Relaxed structures from a DFT study of interstitial H at the coincidence interface of C54 TiSi2(001) with N-terminated TiN(111)

They can include metastable forms and reference structures, such as a clean host or a free molecule. Learned potentials proposed many of the starting structures, and made any amorphous part.

A slab (N76Si80Ti97), relaxed in r2SCAN with the first 59 atoms held:
253
Lattice="11.873 4.1324 0 2.3153 12.3972 0 0 0 33.91" pbc="T T F"
Ti 6.746 12.921 12.448
Ti 1.578 0.713 12.522
Ti 6.043 2.951 12.542
Ti 7.681 5.336 12.515
Ti 4.798 5.538 12.549
Ti 12.162 7.48 12.549
Ti 9.275 7.725 12.517
Ti 6.421 7.929 12.505
Ti 3.5 8.15 12.505
Ti 7.993 10.312 12.549
Ti 5.175 10.5 12.481
Ti 3.167 3.127 12.57
Ti 10.599 5.1 12.567
Ti 1.856 5.755 12.616
Ti 10.864 10.109 12.579
Ti 2.295 10.737 12.608
Ti 12.488 12.507 12.615
Ti 9.603 12.75 12.583
Ti 11.27 15.127 12.567
N 4.554 2.164 13.589
N 1.678 2.338 13.645
N 10.671 6.753 13.614
N 7.794 7.007 13.595
N 2.052 7.411 13.627
N 6.182 4.607 13.705
N 6.521 9.55 13.667
N 10.901 11.841 13.749
N 5.36 12.186 13.702
N 9.073 4.479 13.825
N 9.327 9.389 13.814
N 3.772 9.729 13.78
N 8.017 12.063 13.768
N 2.46 12.357 13.805
N 9.78 14.42 13.758
N 12.162 9.112 13.855
N 12.675 14.261 13.866
N 3.288 4.793 14.218
N 4.884 7.175 14.187
Si 6.691 12.444 15.05
Si 4.202 8.616 15.145
Ti 4.228 11.303 15.128
Ti 9.151 11.1 15.164
Ti 4.386 2.995 15.349
Si 9.044 5.598 15.298
Si 4.327 5.831 15.348
Ti 6.818 7.095 15.321
Ti 11.35 15.359 15.311
Si 1.913 1.937 15.376
Si 6.701 4.378 15.406
Ti 11.506 7.205 15.37
Si 9.211 8.439 15.38
Si 6.61 9.917 15.395
Si 11.436 12.152 15.444
Si 13.279 13.705 15.445
Si 9.079 14.273 15.39
Si 11.72 4.642 15.452
Ti 1.909 7.104 15.523
Si 11.635 9.757 15.483
Si 2.072 4.324 15.581
N 0.057 0.026 6.519
N 4.558 2.206 6.512
N 1.672 2.425 6.52
N 9.057 4.37 6.523
N 6.173 4.59 6.523
N 3.288 4.813 6.53
N 10.67 6.77 6.522
N 7.788 6.981 6.512
N 4.901 7.196 6.518
N 2.019 7.417 6.542
N 12.283 9.168 6.538
N 9.409 9.379 6.518
N 6.522 9.592 6.503
N 3.632 9.807 6.517
N 11.026 11.769 6.539
N 8.145 11.99 6.509
N 5.254 12.208 6.5
N 12.634 14.158 6.536
N 9.763 14.379 6.526
Ti 3.053 1.476 7.331
Ti 12.047 5.822 7.35
Ti 9.166 6.039 7.343
Ti 6.284 6.261 7.342
Ti 7.902 8.651 7.332
Ti 5.017 8.867 7.333
Ti 9.516 11.044 7.348
Ti 6.636 11.263 7.318
Ti 3.754 11.476 7.332
Ti 8.251 13.658 7.337
Ti 7.55 3.651 7.351
Ti 4.666 3.869 7.351
Ti 1.787 4.086 7.361
Ti 3.4 6.478 7.363
Ti 10.783 8.431 7.354
Ti 2.137 9.083 7.37
Ti 12.395 10.826 7.383
Ti 11.133 13.433 7.368
Ti 12.748 15.825 7.355
N 1.56 0.751 8.874
N 6.064 2.924 8.876
N 3.172 3.152 8.881
N 10.56 5.099 8.886
N 7.686 5.311 8.879
N 4.786 5.532 8.894
N 1.904 5.752 8.906
N 12.167 7.501 8.886
N 9.288 7.711 8.881
N 6.401 7.917 8.867
N 3.519 8.138 8.885
N 10.9 10.106 8.91
N 8.028 10.32 8.867
N 5.136 10.54 8.858
N 2.256 10.748 8.89
N 12.513 12.495 8.912
N 9.646 12.714 8.892
N 6.759 12.938 8.865
N 11.265 15.103 8.9
Ti 4.561 2.233 10.019
Ti 1.671 2.424 10.043
Ti 9.066 4.371 10.035
Ti 10.676 6.762 10.037
Ti 7.777 6.968 10.023
Ti 4.897 7.192 10.023
Ti 9.405 9.376 10.03
Ti 6.517 9.589 10.017
Ti 3.638 9.8 10.036
Ti 8.145 11.987 10.008
Ti 5.249 12.2 9.986
Ti 9.763 14.39 10.037
Ti 6.174 4.596 10.071
Ti 3.294 4.815 10.069
Ti 2.022 7.401 10.095
Ti 12.288 9.164 10.065
Ti 11.026 11.773 10.091
Ti 2.378 12.409 10.06
Ti 12.65 14.153 10.068
N 6.644 11.252 11.228
N 3.058 1.486 11.259
N 7.57 3.651 11.299
N 4.665 3.881 11.309
N 1.793 4.09 11.32
N 12.067 5.813 11.29
N 9.186 6.041 11.294
N 6.273 6.252 11.291
N 3.397 6.466 11.327
N 10.784 8.45 11.298
N 7.893 8.651 11.267
N 5.026 8.847 11.256
N 2.134 9.08 11.327
N 9.499 11.059 11.322
N 3.772 11.46 11.295
N 11.13 13.45 11.332
N 8.259 13.67 11.264
N 12.772 15.82 11.328
N 12.388 10.828 11.353
Ti 3.105 9.158 17.358
Si 7.866 11.906 17.42
Ti 5.551 13.333 17.422
Ti 10.286 5.046 17.46
Ti 5.53 5.073 17.499
Si 3.234 6.406 17.515
Si 5.507 7.814 17.48
Ti 7.897 9.165 17.452
Si 10.287 10.534 17.532
Si 5.533 10.684 17.483
Si 3.078 11.882 17.458
Ti 10.242 13.297 17.457
Si 12.656 14.784 17.507
Si 0.867 2.336 17.617
Si 5.588 2.339 17.59
Si 3.188 3.637 17.587
Si 7.855 3.65 17.556
Si 7.989 6.45 17.561
Si 10.256 7.732 17.57
Ti 12.716 9.17 17.654
Si 12.582 11.845 17.677
Si 3.218 10.575 19.545
Si 10.184 3.669 19.635
Ti 3.185 5.058 19.642
Si 3.184 7.775 19.563
Ti 5.536 9.197 19.596
Si 7.893 10.587 19.627
Si 10.238 11.903 19.646
Ti 12.611 13.354 19.635
Ti 0.828 0.859 19.668
Si 3.211 2.272 19.734
Si 0.818 3.585 19.739
Si 5.47 3.641 19.699
Ti 7.897 5.053 19.722
Si 10.332 6.422 19.679
Si 5.557 6.501 19.652
Si 7.926 7.787 19.652
Ti 10.32 9.15 19.656
Si 5.476 11.93 19.692
Ti 7.873 13.298 19.661
Si 10.241 14.727 19.681
Si 12.753 10.598 19.756
Si 2.201 8.721 21.544
Si 6.674 8.392 21.698
Si 11.569 8.602 21.749
Si 4.346 9.984 21.732
Si 9.193 9.958 21.656
Ti 13.783 15.366 21.693
Si 4.339 4.603 21.826
Si 1.996 5.525 21.819
Si 11.419 5.52 21.751
Si 6.613 5.744 21.831
Si 9.062 12.598 21.817
Si 6.601 13.79 21.822
Si 11.4 13.996 21.828
Ti 6.687 2.989 21.904
Si 9.116 4.412 21.879
Ti 9.111 7.126 21.853
Ti 4.31 7.202 21.898
Ti 11.51 11.253 21.85
Si 4.317 12.524 21.91
Ti 1.974 2.916 21.975
Ti 6.723 11.163 21.959
Si 1.867 7.332 23.349
Si 11.562 7.019 23.549
Si 8.034 9.123 23.483
Si 4.256 3.067 23.57
Si 2.01 9.862 23.777
Si 6.86 4.611 23.88
Si 5.199 9.284 23.864
Ti 9.459 11.121 23.936
Si 9.328 13.725 23.891
Si 11.575 4.035 23.976
Si 9.079 5.693 24.045
Ti 6.678 7.147 24.046
Si 11.883 9.622 24.004
Si 11.629 12.722 23.997
Ti 11.431 15.358 24.03
Ti 5.597 13.131 24.169
Ti 2.744 5.212 24.33
Si 1.903 2.842 24.631
Si 6.833 10.982 24.646
Ti 9.773 8.061 25.048
Ti 3.459 7.908 25.221
Ti 5.962 2.948 25.471
Si 5.085 5.529 25.475
Si 3.605 10.427 25.55
Si 7.826 12.865 25.678
Si 1.119 0.42 25.831
Ti 10.377 4.815 26.148
Si 10.83 10.183 26.139
Ti 10.335 12.856 26.138
Ti 12.929 14.085 26.085
Ti 7.605 5.402 26.155
Si 12.831 11.566 26.192
Si 8.444 10.338 26.346
Si 7.663 8.043 26.489
Si 8.453 3.006 26.632
Si 9.473 6.813 27.256

A slab (N76Si80Ti97), relaxed in r2SCAN with the first 59 atoms held:
253
Lattice="11.873 4.1324 0 2.3153 12.3972 0 0 0 33.91" pbc="T T F"
Ti 6.746 12.921 12.448
Ti 1.578 0.713 12.522
Ti 6.043 2.951 12.542
Ti 7.681 5.336 12.515
Ti 4.798 5.538 12.549
Ti 12.162 7.48 12.549
Ti 9.275 7.725 12.517
Ti 6.421 7.929 12.505
Ti 3.5 8.15 12.505
Ti 7.993 10.312 12.549
Ti 5.175 10.5 12.481
Ti 3.167 3.127 12.57
Ti 10.599 5.1 12.567
Ti 1.856 5.755 12.616
Ti 10.864 10.109 12.579
Ti 2.295 10.737 12.608
Ti 12.488 12.507 12.615
Ti 9.603 12.75 12.583
Ti 11.27 15.127 12.567
N 4.554 2.164 13.589
N 1.678 2.338 13.645
N 10.671 6.753 13.614
N 7.794 7.007 13.595
N 2.052 7.411 13.627
N 6.182 4.607 13.705
N 6.521 9.55 13.667
N 10.901 11.841 13.749
N 5.36 12.186 13.702
N 9.073 4.479 13.825
N 9.327 9.389 13.814
N 3.772 9.729 13.78
N 8.017 12.063 13.768
N 2.46 12.357 13.805
N 9.78 14.42 13.758
N 12.162 9.112 13.855
N 12.675 14.261 13.866
N 3.288 4.793 14.218
N 4.884 7.175 14.187
Si 6.691 12.444 15.05
Si 4.202 8.616 15.145
Ti 4.228 11.303 15.128
Ti 9.151 11.1 15.164
Ti 4.386 2.995 15.349
Si 9.044 5.598 15.298
Si 4.327 5.831 15.348
Ti 6.818 7.095 15.321
Ti 11.35 15.359 15.311
Si 1.913 1.937 15.376
Si 6.701 4.378 15.406
Ti 11.506 7.205 15.37
Si 9.211 8.439 15.38
Si 6.61 9.917 15.395
Si 11.436 12.152 15.444
Si 13.279 13.705 15.445
Si 9.079 14.273 15.39
Si 11.72 4.642 15.452
Ti 1.909 7.104 15.523
Si 11.635 9.757 15.483
Si 2.072 4.324 15.581
N 0.057 0.026 6.519
N 4.558 2.206 6.512
N 1.672 2.425 6.52
N 9.057 4.37 6.523
N 6.173 4.591 6.523
N 3.288 4.813 6.53
N 10.67 6.77 6.522
N 7.788 6.981 6.512
N 4.9 7.196 6.518
N 2.02 7.417 6.542
N 12.283 9.168 6.538
N 9.409 9.379 6.518
N 6.522 9.592 6.503
N 3.632 9.807 6.517
N 11.026 11.769 6.539
N 8.145 11.99 6.509
N 5.254 12.208 6.5
N 12.634 14.158 6.536
N 9.763 14.379 6.526
Ti 3.053 1.476 7.331
Ti 12.047 5.822 7.35
Ti 9.166 6.039 7.343
Ti 6.284 6.261 7.342
Ti 7.902 8.651 7.332
Ti 5.017 8.867 7.333
Ti 9.516 11.044 7.348
Ti 6.636 11.263 7.318
Ti 3.754 11.476 7.332
Ti 8.251 13.658 7.337
Ti 7.55 3.651 7.351
Ti 4.666 3.869 7.351
Ti 1.787 4.086 7.361
Ti 3.4 6.478 7.363
Ti 10.783 8.431 7.354
Ti 2.137 9.083 7.37
Ti 12.396 10.827 7.383
Ti 11.133 13.433 7.368
Ti 12.748 15.825 7.355
N 1.56 0.751 8.874
N 6.064 2.924 8.876
N 3.172 3.152 8.881
N 10.56 5.099 8.886
N 7.687 5.312 8.88
N 4.786 5.532 8.894
N 1.904 5.752 8.906
N 12.167 7.501 8.886
N 9.288 7.712 8.881
N 6.401 7.917 8.867
N 3.519 8.138 8.885
N 10.9 10.106 8.91
N 8.029 10.32 8.868
N 5.136 10.54 8.858
N 2.256 10.748 8.889
N 12.513 12.495 8.912
N 9.646 12.714 8.892
N 6.759 12.938 8.865
N 11.265 15.103 8.9
Ti 4.561 2.233 10.019
Ti 1.671 2.424 10.043
Ti 9.066 4.371 10.034
Ti 10.677 6.762 10.038
Ti 7.778 6.968 10.023
Ti 4.897 7.192 10.023
Ti 9.405 9.376 10.03
Ti 6.517 9.589 10.017
Ti 3.638 9.8 10.036
Ti 8.145 11.987 10.008
Ti 5.249 12.2 9.986
Ti 9.763 14.39 10.037
Ti 6.174 4.595 10.071
Ti 3.294 4.815 10.069
Ti 2.022 7.401 10.095
Ti 12.288 9.164 10.065
Ti 11.026 11.773 10.091
Ti 2.378 12.409 10.06
Ti 12.65 14.153 10.068
N 6.644 11.252 11.228
N 3.058 1.486 11.259
N 7.57 3.651 11.299
N 4.665 3.881 11.309
N 1.793 4.09 11.32
N 12.067 5.813 11.29
N 9.186 6.041 11.294
N 6.273 6.252 11.291
N 3.397 6.466 11.327
N 10.784 8.45 11.298
N 7.893 8.651 11.267
N 5.026 8.847 11.256
N 2.135 9.08 11.327
N 9.499 11.059 11.322
N 3.772 11.46 11.295
N 11.13 13.45 11.332
N 8.259 13.67 11.264
N 12.772 15.82 11.328
N 12.388 10.828 11.353
Ti 3.101 9.151 17.358
Si 3.089 11.894 17.448
Si 7.866 11.907 17.423
Ti 5.549 13.332 17.426
Ti 10.284 5.045 17.454
Ti 5.527 5.065 17.504
Si 3.228 6.403 17.523
Si 7.986 6.449 17.547
Si 5.505 7.807 17.467
Ti 7.898 9.168 17.451
Si 10.286 10.537 17.537
Si 5.533 10.688 17.475
Ti 10.244 13.296 17.46
Si 12.652 14.782 17.505
Si 0.868 2.342 17.621
Si 5.587 2.329 17.595
Si 3.186 3.633 17.592
Si 7.851 3.641 17.554
Si 10.261 7.739 17.567
Ti 12.715 9.168 17.657
Si 12.58 11.839 17.683
Si 3.18 10.576 19.509
Si 10.18 3.683 19.626
Si 5.554 6.499 19.647
Si 3.176 7.784 19.575
Si 7.931 7.785 19.628
Ti 5.534 9.195 19.566
Si 7.889 10.593 19.634
Ti 12.605 13.353 19.642
Ti 0.833 0.863 19.666
Si 5.47 3.619 19.71
Ti 3.194 5.051 19.654
Ti 7.893 5.054 19.701
Si 10.332 6.423 19.662
Ti 10.332 9.149 19.659
Si 5.476 11.913 19.696
Si 10.241 11.906 19.658
Ti 7.876 13.287 19.673
Si 10.241 14.726 19.69
Si 3.221 2.265 19.75
Si 0.835 3.591 19.752
Si 12.748 10.582 19.767
Si 2.131 8.663 21.577
Si 4.29 10.001 21.628
Si 9.223 10.007 21.647
Si 11.417 5.562 21.74
Si 6.675 8.39 21.654
Ti 13.786 15.371 21.663
Si 9.128 4.44 21.844
Si 1.992 5.492 21.824
Si 6.597 5.717 21.81
Ti 9.113 7.167 21.821
Si 11.562 8.557 21.765
Si 9.077 12.609 21.84
Si 6.582 13.711 21.837
Si 11.415 14.014 21.837
Ti 6.693 2.998 21.929
Si 4.324 4.554 21.873
Ti 4.296 7.18 21.891
Ti 11.527 11.255 21.872
Si 4.284 12.51 21.918
Ti 1.963 2.874 22.009
Ti 6.717 11.112 22.001
Si 1.87 7.255 23.437
Si 8.124 9.135 23.453
Si 4.272 2.911 23.583
Si 11.552 6.958 23.675
Si 5.053 9.21 23.65
Si 2.14 9.887 23.769
Si 11.59 4.066 23.937
Si 6.876 4.669 23.914
Ti 6.645 7.201 23.936
Si 9.358 13.756 23.908
Si 9.033 5.816 23.967
Si 11.875 9.564 24.002
Ti 9.518 11.155 23.991
Si 11.71 12.787 24.006
Ti 11.454 15.434 24.012
Ti 2.814 5.055 24.25
Ti 5.57 12.919 24.221
Si 1.961 2.697 24.698
Si 6.852 10.817 24.796
Ti 9.75 8.094 25.1
Ti 3.498 8.024 25.274
Ti 6.005 2.992 25.486
Si 5.06 5.544 25.476
Si 3.928 10.555 25.488
Si 7.904 12.806 25.712
Si 1.075 0.47 25.838
Ti 10.461 5.144 25.93
Si 7.462 8.76 26.02
Ti 7.638 5.772 26.123
Ti 10.486 13.175 26.13
Ti 13.098 14.508 26.058
Si 11.081 10.305 26.191
Si 12.858 11.958 26.261
Si 8.54 3.354 26.608
Si 8.842 10.702 26.637
Si 5.617 7.47 26.672

A slab (N76Si80Ti97), relaxed in r2SCAN with the first 59 atoms held:
253
Lattice="11.873 4.1324 0 2.3153 12.3972 0 0 0 33.91" pbc="T T F"
Ti 6.746 12.921 12.448
Ti 1.578 0.713 12.522
Ti 6.043 2.951 12.542
Ti 7.681 5.336 12.515
Ti 4.798 5.538 12.549
Ti 12.162 7.48 12.549
Ti 9.275 7.725 12.517
Ti 6.421 7.929 12.505
Ti 3.5 8.15 12.505
Ti 7.993 10.312 12.549
Ti 5.175 10.5 12.481
Ti 3.167 3.127 12.57
Ti 10.599 5.1 12.567
Ti 1.856 5.755 12.616
Ti 10.864 10.109 12.579
Ti 2.295 10.737 12.608
Ti 12.488 12.507 12.615
Ti 9.603 12.75 12.583
Ti 11.27 15.127 12.567
N 4.554 2.164 13.589
N 1.678 2.338 13.645
N 10.671 6.753 13.614
N 7.794 7.007 13.595
N 2.052 7.411 13.627
N 6.182 4.607 13.705
N 6.521 9.55 13.667
N 10.901 11.841 13.749
N 5.36 12.186 13.702
N 9.073 4.479 13.825
N 9.327 9.389 13.814
N 3.772 9.729 13.78
N 8.017 12.063 13.768
N 2.46 12.357 13.805
N 9.78 14.42 13.758
N 12.162 9.112 13.855
N 12.675 14.261 13.866
N 3.288 4.793 14.218
N 4.884 7.175 14.187
Si 6.691 12.444 15.05
Si 4.202 8.616 15.145
Ti 4.228 11.303 15.128
Ti 9.151 11.1 15.164
Ti 4.386 2.995 15.349
Si 9.044 5.598 15.298
Si 4.327 5.831 15.348
Ti 6.818 7.095 15.321
Ti 11.35 15.359 15.311
Si 1.913 1.937 15.376
Si 6.701 4.378 15.406
Ti 11.506 7.205 15.37
Si 9.211 8.439 15.38
Si 6.61 9.917 15.395
Si 11.436 12.152 15.444
Si 13.279 13.705 15.445
Si 9.079 14.273 15.39
Si 11.72 4.642 15.452
Ti 1.909 7.104 15.523
Si 11.635 9.757 15.483
Si 2.072 4.324 15.581
N 0.057 0.026 6.519
N 4.558 2.206 6.512
N 1.672 2.425 6.52
N 9.057 4.371 6.523
N 6.173 4.591 6.523
N 3.288 4.813 6.53
N 10.67 6.77 6.522
N 7.788 6.982 6.512
N 4.9 7.196 6.518
N 2.019 7.418 6.542
N 12.283 9.168 6.538
N 9.408 9.379 6.518
N 6.522 9.592 6.504
N 3.632 9.807 6.517
N 11.026 11.77 6.539
N 8.145 11.99 6.509
N 5.254 12.208 6.5
N 12.634 14.158 6.536
N 9.763 14.379 6.526
Ti 3.053 1.477 7.33
Ti 12.047 5.822 7.349
Ti 9.166 6.039 7.343
Ti 6.284 6.261 7.342
Ti 7.902 8.651 7.332
Ti 5.017 8.867 7.333
Ti 9.516 11.044 7.348
Ti 6.636 11.263 7.318
Ti 3.754 11.476 7.332
Ti 8.251 13.659 7.337
Ti 7.55 3.651 7.351
Ti 4.666 3.87 7.351
Ti 1.787 4.086 7.361
Ti 3.4 6.478 7.363
Ti 10.783 8.431 7.354
Ti 2.137 9.083 7.37
Ti 12.395 10.827 7.383
Ti 11.133 13.433 7.368
Ti 12.748 15.825 7.356
N 1.559 0.751 8.874
N 6.064 2.924 8.876
N 3.172 3.152 8.881
N 10.56 5.099 8.886
N 7.687 5.312 8.88
N 4.786 5.532 8.894
N 1.904 5.752 8.906
N 12.167 7.501 8.886
N 9.288 7.712 8.881
N 6.401 7.917 8.867
N 3.519 8.138 8.886
N 10.9 10.107 8.91
N 8.028 10.32 8.868
N 5.136 10.54 8.858
N 2.256 10.748 8.889
N 12.513 12.495 8.912
N 9.646 12.714 8.891
N 6.759 12.938 8.865
N 11.265 15.103 8.9
Ti 4.561 2.233 10.019
Ti 1.671 2.425 10.042
Ti 9.067 4.371 10.035
Ti 10.676 6.762 10.038
Ti 7.779 6.968 10.023
Ti 4.897 7.191 10.023
Ti 9.406 9.376 10.031
Ti 6.518 9.589 10.017
Ti 3.638 9.8 10.036
Ti 8.146 11.988 10.008
Ti 5.249 12.2 9.985
Ti 9.764 14.391 10.037
Ti 6.174 4.596 10.07
Ti 3.294 4.816 10.069
Ti 2.022 7.401 10.095
Ti 12.289 9.165 10.065
Ti 11.026 11.773 10.091
Ti 2.378 12.409 10.06
Ti 12.651 14.152 10.069
N 6.644 11.252 11.228
N 3.058 1.486 11.259
N 7.57 3.651 11.299
N 4.665 3.881 11.309
N 1.793 4.089 11.32
N 12.067 5.813 11.29
N 9.186 6.042 11.294
N 6.273 6.253 11.291
N 3.397 6.466 11.327
N 10.784 8.451 11.299
N 7.893 8.651 11.267
N 5.026 8.847 11.255
N 2.135 9.08 11.328
N 9.499 11.059 11.322
N 3.772 11.46 11.295
N 11.129 13.45 11.332
N 8.259 13.67 11.263
N 12.772 15.82 11.328
N 12.389 10.828 11.353
Ti 10.283 5.037 17.446
Ti 3.091 9.142 17.366
Ti 7.895 9.16 17.414
Si 3.077 11.891 17.445
Si 7.865 11.902 17.405
Ti 5.548 13.342 17.396
Ti 5.525 5.066 17.507
Si 3.224 6.408 17.541
Si 7.985 6.446 17.535
Si 5.495 7.808 17.465
Si 10.286 10.522 17.54
Si 5.518 10.679 17.452
Ti 10.245 13.287 17.465
Si 12.642 14.771 17.517
Si 0.87 2.345 17.632
Si 5.582 2.334 17.597
Si 3.183 3.637 17.592
Si 7.851 3.633 17.555
Si 10.269 7.746 17.579
Ti 12.71 9.16 17.675
Si 12.577 11.825 17.701
Si 3.144 10.572 19.514
Si 7.948 10.573 19.544
Si 10.2 3.698 19.637
Si 10.367 6.407 19.636
Si 5.534 6.514 19.644
Si 3.148 7.791 19.617
Si 7.901 7.799 19.578
Ti 5.522 9.22 19.558
Si 5.43 11.944 19.599
Ti 7.874 13.271 19.648
Ti 0.808 0.868 19.673
Si 3.215 2.282 19.738
Si 5.47 3.623 19.724
Ti 3.19 5.042 19.67
Ti 7.9 5.059 19.69
Ti 10.335 9.165 19.694
Si 10.251 11.887 19.682
Ti 12.615 13.34 19.668
Si 10.258 14.711 19.696
Si 0.829 3.582 19.807
Si 12.742 10.564 19.8
Si 4.265 10.008 21.615
Ti 9.073 7.121 21.705
Si 6.794 8.55 21.656
Si 2.103 8.653 21.665
Ti 6.73 11.202 21.676
Ti 13.778 15.385 21.688
Si 11.437 5.747 21.829
Si 6.627 5.789 21.774
Si 9.08 9.882 21.798
Si 6.582 13.71 21.78
Si 11.416 14.006 21.826
Ti 6.723 3.009 21.919
Si 9.125 4.437 21.863
Si 4.359 4.599 21.879
Si 1.969 5.421 21.851
Ti 4.322 7.221 21.905
Si 11.459 8.344 21.871
Ti 11.498 11.189 21.911
Si 4.307 12.507 21.91
Si 9.071 12.569 21.851
Ti 2.003 2.846 22.113
Si 4.495 2.848 23.486
Si 1.881 7.153 23.523
Si 4.86 9.197 23.712
Si 9.206 8.502 23.809
Si 7.105 9.933 23.841
Si 11.444 4.164 23.872
Si 6.983 4.729 23.852
Si 9.161 5.909 23.941
Ti 6.681 7.31 23.866
Si 2.075 9.936 23.894
Si 9.3 13.767 23.92
Si 11.729 9.578 23.991
Si 11.603 12.729 23.951
Ti 11.413 15.401 24.02
Ti 9.43 11.177 24.111
Ti 5.901 12.404 24.236
Ti 2.94 4.831 24.253
Si 12.283 7.207 24.459
Si 2.682 2.349 24.978
Ti 3.469 8.01 25.32
Si 5.139 5.685 25.381
Ti 6.058 3.137 25.512
Si 4.289 10.492 25.733
Si 3.485 12.71 25.669
Si 8.021 12.851 25.793
Ti 10.636 5.34 25.892
Si 7.909 8.474 25.876
Ti 7.659 5.805 26.011
Ti 10.44 8.617 25.967
Si 6.78 10.673 26.173
Ti 10.565 13.374 26.153
Ti 13.403 14.956 26.182
Si 11.362 10.86 26.274
Si 13.027 12.467 26.295
Si 8.697 3.529 26.613
Si 9.165 11.005 26.926
